Computed values

Calculations on wurtzite InN with GGA-PBE yield a compression modulus of 120 GPa. When it is measured, the bulk modulus is 140 GPa (wurtzite, 300 K, adiabatic, derived from measured elastic constants).
With PET-OMAD-S (machine-learned potential), we obtain for alpha-Li$_{3}$Sb a compression modulus of 29 GPa.